DFT results

1. monoclinic Zr2TiGeO8 (Cm), (010) plane strained biaxially by -1.2%: r²SCAN cell volume per atom 12.9 Å³ per atom